{"formula": "amorphous multicomponent oxide with In, Ga and Zn cations in a mole ratio of 3:1:2", "case": "In atom (bonded to 6 O; 2.98 Å from the defect) at interstitial H (charge -1; as a hydroxyl; nearest metals Ga at 2.3 Å, In at 2.6 Å, In at 2.8 Å, In at 2.8 Å and Ga at 3.0 Å)", "xc": "LAK on r2SCAN geometries", "remark": "such values missed their lab check, which had only other elements; a learned potential made the glass; it may ionize in a larger cell; metals trap two of the electrons, and in HSE06 such forms are almost never as stable as charge +1", "¹¹⁵In quadrupolar coupling constant C_Q [MHz]": 188}
{"formula": "adsorbed In cluster of size n = 4 on an isolated MoS2 monolayer with a 1/16 fraction of S vacancies in its top S plane", "case": "without surface reaction", "xc": "HSE06+D3(BJ)//r2SCAN+rVV10", "remark": "the same calculation in r2SCAN+rVV10 missed its lab check; the flat form isn't level", "heaped or upright minus flat-lying energy difference [eV]": 0.37}
{"formula": "rock salt AlN with Be on 8.33% of the cation sites and Hf on 8.33% of the cation sites", "case": "stress-free, one quasi-random Al40Be4Hf4N48 cell", "xc": "r2SCAN+rVV10", "ECN of N": 5.6, "mean bond length at N sites [Å]": 2.018}
{"formula": "the reaction H2* → 2 H* on Ru(0001) precovered with 6.9 CH3 per nm²", "case": "1.02 nm² cell", "xc": "rev-vdW-DF2", "remark": "this method missed its lab check on clean surfaces' barriers", "forward activation barrier from the adsorbed reactant [eV]": 0.01, "transition-state energy relative to the separately adsorbed products [eV]": 0.36, "energy of the activated complex relative to the reactant in the gas phase [eV]": -0.39, "transition-state destabilization relative to the clean surface, both energies referenced to the gas (positive = less stable) [eV]": 0.10}
{"formula": "Al(N(CH3)2)2I adsorbed on Al/Cu-terminated θ-CuAl2(101)", "xc": "rev-vdW-DF2", "ZPE change on adsorption [eV]": 0.06, "net atoms-in-molecules (AIM) charge of the adsorbate [e]": -0.40, "adsorption-induced work function shift Δφ for a surface area of 1.41 nm² per adsorbate [eV]": -0.36, "top harmonic vibrational frequency of the adsorbed species [cm-1]": 3034}
{"formula": "amorphous multicomponent oxide with In, Ga and Zn cations in a mole ratio of 2:1:3", "case": "In atom (bonded to 5 O; to 6 O without the defect; 2.41 Å from the defect) at an O vacancy (charge +2; the missing O was bonded to 3 In and 1 Zn; nearest metals In at 2.2 Å, Zn at 2.4 Å, In at 2.4 Å, In at 2.5 Å and Zn at 2.8 Å)", "xc": "LAK on r2SCAN geometries", "remark": "such values missed their lab check, which had only other elements; a learned potential made the glass", "¹¹⁵In quadrupolar coupling constant C_Q [MHz]": 307}
{"formula": "rutile SnO2", "case": "Al dopant on a Sn site adjacent to an Al dopant on a Sn site, most favourable atomic arrangement for each defect charge", "xc": "HSEsol", "remark": "the pair may not be bound; not checked against measurements", "min eig(Pij), elastic dipole tensor, q = -2, EF − E_VBM = 0 (positive for expansion) [eV]": -27.1, "elastic dipole tensor, middle principal component, q = -2, EF at VBM, positive if the defect expands the lattice [eV]": -17.5, "highest principal component of the elastic dipole tensor, P_max (charge state -2, Fermi level at the valence band maximum, positive for expansion of the host) [eV]": -16.5}
{"formula": "amorphous multicomponent oxide with In, Ga and Zn cations in a mole ratio of 2:1:2", "case": "O atom (bonded to 3 In and 1 Zn; 2.91 Å from the defect) at interstitial H (charge +1; as a hydroxyl; nearest metals In at 2.6 Å, Zn at 2.7 Å, In at 2.7 Å, Ga at 2.7 Å and In at 3.0 Å)", "xc": "r2SCAN meta-GGA", "remark": "such values missed their lab check; a learned potential made the glass", "¹⁷O quadrupole coupling constant (C_Q) [MHz]": 2.18, "EFG asymmetry parameter η": 0.78}
{"formula": "a-Si3N4 surface (4.3 NH2 nm⁻², 4.3 NH nm⁻²)", "case": "band of the symmetric N-H stretch of weakly hydrogen-bonded NH2 bonded to Hf and Si (mixed with the symmetric N-H stretch of weakly hydrogen-bonded NH2 bonded to Si; one mode per cell) at the reacting site after the step N-H* + HfCl4 → N-HfCl3* + HCl, slab model with a cell area of 1.2 nm²", "xc": "r2SCAN+rVV10", "remark": "such values missed their lab check in r2SCAN+rVV10; one small patch, and a learned potential made the glass; the product may have lower forms", "harmonic vibrational frequency [cm-1]": 3452, "vibrational wavenumber in the harmonic approximation with hydrogen exchanged for deuterium [cm-1]": 2496}
{"formula": "single cobalt adatom at an A-type step, with its square microfacet, on Pd(111)", "xc": "transition-state theory on RPBE with PBEsol's prefactor", "remark": "the same calculation in r2SCAN+rVV10 missed its lab check on barriers; the adatom is metastable, as it's lower once it enters or rearranges the surface; the slab's magnetism may be an artefact; the prefactor is assumed, and may be tenfold off", "step-down rate per path via exchange with a step-edge atom at 25 °C [s⁻¹]": 4.5e+10, "step-down rate per path via exchange with a step-edge atom at 100 °C [s⁻¹]": 1.1e+11}
{"formula": "(010) surface of YF3 with one extra YF3 unit", "case": "reaction Y* + 3 F* + 3 Hhfac(g) → Y(hfac)3(g) + 3 HF(g) at the added Y atom (originally bonded to 6 F), in-plane supercell area: 1.66 nm2", "xc": "HSE06-D3(BJ)//r2SCAN+rVV10", "remark": "r2SCAN+rVV10 missed its lab check on which materials etch", "overall reaction energy per atom removed [eV]": 1.45}
{"formula": "zinc-blende SiGe", "case": "Pt dopant on a Si site, an ordered alloy, charge +1, spin 1/2, about C3v symmetry, nucleus: Ge with 4 Si at 2.40 to 2.41 Å, 6.12 Å from the atom with the most spin, mean of 3 alike", "xc": "HSE06 hybrid DFT", "remark": "sensitive to the k-mesh", "Voronoi spin population of the atom [electrons]": 0.015, "l = 0 projected spin population in the atom's PAW sphere [electrons]": 0.001, "atomic p spin population ρp (PAW sphere) [electrons]": 0.008, "atomic d spin population ρd (PAW sphere) [electrons]": 0.001}
{"formula": "adsorbed O2 on Ir(100)", "xc": "detailed balance with unit sticking on r2SCAN+rVV10//rev-vdW-DF2", "remark": "the same calculation in rev-vdW-DF2 missed its lab check on binding energies", "common logarithm of the desorption rate coefficient k_des in s⁻¹ at 200 °C": -3.5, "common logarithm of the desorption rate coefficient k_des in s⁻¹ at 300 °C": 0.0, "common logarithm of the desorption rate coefficient k_des in s⁻¹ at 400 °C": 2.5}
{"formula": "adsorbed Ru(CH3C(O)CHC(CH2)O) on RuAl(110) with mixed Al/Ru termination", "xc": "r2SCAN+rVV10//rev-vdW-DF2", "remark": "the same calculation in rev-vdW-DF2 missed its lab check; the slab's lower magnetic state isn't used", "ΔEf [Ru(s), CH4(g), H2O(g), H2(g) reference] [eV]": 5.58}
{"formula": "an O dangling bond (backed by one Si) near the interface of amorphous SiO2 on monolayer MoS2", "case": "1.6 Å into the amorphous SiO2 from interface 1, total charge 0, reaction: O-H + H′2 → O-H′ + HH′", "xc": "r2SCAN+rVV10", "remark": "one path at one site in one model; the same calculation in HSE06 missed its lab check", "activation barrier in the forward direction [eV]": 1.98, "energy of the transition state relative to the final state [eV]": 1.98, "energy of the final state relative to the initial state [eV]": 0.00}
{"formula": "reaction HN(CH3)2* → N(CH3)2* + H* on Al-terminated γ-TiAl(110) precovered with 17.5 Al per nm²", "case": "periodic surface cell of 1.37 square nanometres", "xc": "RPBE//rev-vdW-DF2", "forward activation barrier from the adsorbed reactant [eV]": 0.95, "transition-state energy relative to the separately adsorbed products [eV]": 1.09, "energy of the activated complex relative to the reactant in the gas phase [eV]": 0.49, "transition-state destabilization relative to the clean surface, both energies referenced to the gas (positive = less stable) [eV]": -0.20}
{"formula": "monoclinic ZrO2", "sg": "P21/c", "case": "Cu on Zr's site, net spin 1 μB at charge -2 and 0 μB at charge -3", "xc": "HSE06 hybrid DFT", "remark": "such barriers missed their lab check, and real ones can be far lower", "classical electron-capture energy barrier from the crossing of the configuration-coordinate curves, initial charge -2 [eV]": 0.00, "ΔEb for e⁻ capture (Marcus), initial charge state -2 [eV]": 0.00}
{"formula": "Cu2O", "sg": "Pn-3m", "case": "Cl on O's site, net spin 1 μB at charge 0 and 0 μB at charge -1, in a metastable form at charge -1", "xc": "HISS + one-dimensional multiphonon theory with HSE06 coupling", "remark": "it has rearranged away from the named sites; one charge is never the lowest (negative U); such values missed their lab check badly, and real capture can be far faster", "direct multiphonon electron capture cross-section at 300 K, charge state 0 [cm²]": 3.8e-18}
{"formula": "rock-salt MgO", "case": "B dopant on a Mg site adjacent to H in an interstitial position, charge +1, spin 1/2, about Cs symmetry, nucleus: O with 1 H at 1.15 Å and 5 Mg at 2.12 to 2.14 Å, 2.62 Å from the atom with the most spin", "xc": "HSE06 hybrid DFT", "remark": "this charge is never the stable one", "atomic p spin population ρp (PAW sphere) [electrons]": 0.127}
{"formula": "rearranged form of fluorinated α-Al2O3(1-102), with terminal F and bridging F, after replacing 3.3 O per nm² by 2 F each", "case": "reaction O(surface) + 2 HF(g) → 2 F(surface) + H2O(g), 1.22 nm² cell", "xc": "(RPA+rSE)@PBEsol//r2SCAN+rVV10", "remark": "not checked against measurements; a rebuilt layer, which a real surface needn't reach", "mean differential reaction energy over the range from zero to this coverage [eV]": -1.76}
{"formula": "InGaZnO4", "sg": "P2/m, no. 10", "case": "Au dopant on a Ga site, Ga and Zn ordered in rows, charge -1, spin 1/2, about Cs symmetry, nucleus: Au with 5 O at 2.07 to 2.35 Å, part of the defect and with the most spin", "xc": "DD-PBE0 on HSE06 geometries", "remark": "transition-metal guests' couplings missed their lab check; the orbital term is left out, and may be large", "isotropic hyperfine parameter a for ¹⁹⁷Au [MHz]": -15.2, "¹⁹⁷Au anisotropic hyperfine coupling b (A∥ = a + 2b) [MHz]": 24.2}
{"formula": "O vacancy with added N near the interface of monoclinic HfO2(001) on amorphous SiO2", "case": "distance to interface 2 = 0.8 Å, in m-HfO2", "xc": "HSE06 hybrid DFT", "remark": "one site in one model", "net spin magnetic moment in charge state 0 [μB]": 1, "N–Hf bond length, the shortest bond of the N atom, in charge state 0 [Å]": 2.003, "IAO-based partial atomic charge on N at total charge 0 [e]": -0.63, "maximum on-site spin moment from Hirshfeld partitioning, on N, charge state 0 [μB]": 0.75}
{"formula": "clean Rh(111)", "case": "band of the Al-Cl stretch of Cl bonded to Al and Rh (one mode per cell) at the reacting site after the step AlCl3 → AlCl2* + Cl*, slab model with a cell area of 1.0 nm²", "xc": "DFT (PBEsol)", "remark": "such values missed their lab check in r2SCAN+rVV10; the product may have lower forms", "harmonic vibrational frequency [cm-1]": 360}
{"formula": "a-In-Ga-O (cation ratio In:Ga = 1:5)", "case": "In atom (bonded to 6 O at 2.08 to 2.33 Å), non-defective cell, melt-quench realization 5", "xc": "HSE06 on r2SCAN geometries", "remark": "such values missed their lab check, which had only other elements; a learned potential made the glass", "¹¹⁵In quadrupolar coupling constant C_Q [MHz]": -170}
{"formula": "interstitial H near the interface of pseudomorphic Si on Si0.75Ge0.25(001)", "case": "4.1 Å into the Si0.75Ge0.25 from interface 1, bonded to 2 Si at charge +1, bonded to 1 Si at charge -1", "xc": "HSE06 hybrid DFT", "remark": "one site in one model; a metastable level; this method missed its lab check", "defect transition level (+1/0) above EV of Si0.75Ge0.25 [eV]": 0.72, "Ec − E(+1/0), Si0.75Ge0.25 [eV]": 0.29, "Fermi energy relative to the Si VBM at which charge states +1 and 0 are equally stable [eV]": 0.88, "E_CBM(Si) − ε(+1/0) [eV]": 0.10, "defect transition level (0/-1) above EV of Si0.75Ge0.25 [eV]": 0.34, "Ec − E(0/-1), Si0.75Ge0.25 [eV]": 0.67}
{"formula": "NbC", "sg": "Fm-3m, no. 225", "case": "vacancy-mediated In diffusion, occupying the C lattice site, associated with a missing C atom", "xc": "r2SCAN meta-GGA", "remark": "this method missed its lab check", "Q at fixed vacancy concentration [eV]": 2.80}
{"formula": "Ta4N5", "sg": "I4/m, no. 87", "case": "Mn dopant on a Ta site, rich limits from the elemental reference phases or the onset of spontaneous vacancy formation, neglecting secondary compound phases", "xc": "r2SCAN meta-GGA", "remark": "not checked against measurements", "solution energy of Mn under Ta-rich conditions, relative to bulk Mn [eV]": 1.51, "solution energy of Mn under N-rich conditions, relative to bulk Mn [eV]": -0.45}
{"formula": "(La, Cl)-codoped TiO2 in the α-PbO2 structure (1 La_Ti + 1 Cl_O in 16 f.u.)", "case": "lowest-energy config. found, stress σ = 0", "xc": "r2SCAN+rVV10", "remark": "this method missed its lab check; the rutile cell can't hold a distortion that may lower it; the α-PbO2-type cell is partly reconstructed; these methods wrongly put other TiO2 phases below rutile; the α-PbO2-type cell's phonons weren't tested", "E − E_rutile [meV per formula unit]": -43.2}
{"formula": "SiH3N(CH3)2* dissociation to SiH2N(CH3)2* + H* on the (111) face of Si-terminated NiSi2 carrying 3.5 N(CH3)2 per nm²", "case": "periodic surface cell of 1.15 square nanometres", "xc": "harmonic transition-state theory on optB88-vdW//rev-vdW-DF2", "remark": "the same calculation in rev-vdW-DF2 missed its lab check on clean surfaces' barriers; may be too fast, as any rise to the separated fragments isn't counted", "log10 of the rate constant of the forward reaction in s⁻¹ at 200 °C": 1.8, "log10 of the rate constant of the forward reaction in s⁻¹ at 300 °C": 3.4, "log10 of the rate constant of the forward reaction in s⁻¹ at 400 °C": 4.5, "log₁₀ of the reaction probability per gas-surface collision at 300 °C, without blocking by the layer": -7.4}
{"formula": "TaSi2", "sg": "P6222, no. 180", "case": "vacancy-mediated Rh diffusion, occupying the Ta lattice site, associated with a missing Ta atom", "xc": "PBEsol on r2SCAN geometries", "remark": "the same calculation in r2SCAN missed its lab check; an upper bound; a lower path may be missing", "Q at fixed vacancy concentration [eV]": 5.27}
{"formula": "Si2N2O", "sg": "Cmc21", "case": "Cr on Si's site, charge -1, spin 3/2, about C1 symmetry, nucleus: Cr with 1 O at 1.84 Å and 3 N at 1.91 to 1.92 Å, part of the defect and with the most spin", "xc": "PBEsol on HSE06 geometries", "remark": "not checked against measurements", "⁵³Cr quadrupolar coupling constant CQ [MHz]": 33.0}
{"formula": "Sb substituting for one Mo atom in the first layer of the Mo(100) surface", "xc": "r2SCAN+rVV10 on rescaled rev-vdW-DF2 geometries", "remark": "the same calculation in rev-vdW-DF2 missed its lab check on pure metals", "ΔE_sub (Sb from SbH3(g) − 3/2 H2(g), Mo to Mo(s)) [eV]": -3.58, "segregation energy E_seg with respect to the same type of site at a depth of 4.6 Å (negative if this site is favoured) [eV]": -3.26}